First-principles data

r²SCAN+rVV10 run on HgInP2 (I-42m, tetragonal) finished: D_calc = 6.02 g/cm^3, cohesive energy of the solid = 2.43 eV/atom, density of states at the Fermi level = 0.381 per eV per atom
r²SCAN+rVV10 run on Bi2Sr5Te2 (Cmcm, orthorhombic) finished: D_calc = 5.09 g/cm^3, signed distance to the hull of all other phases (positive above) = 88 meV/atom, cohesive energy of the solid = 3.66 eV/atom
r²SCAN run on As4Cu3La3 (I-43d, cubic) finished: D_calc = 7.14 g/cm^3, signed distance to the hull of all other phases (positive above) = 106 meV/atom, cohesive energy of the solid = 4.52 eV/atom
r²SCAN+U run on BCa6H3Mn8Na2O45Si15 (P1, triclinic) finished: D_calc = 3.41 g/cm^3, signed distance to the hull of all other phases (positive above) = 18 meV/atom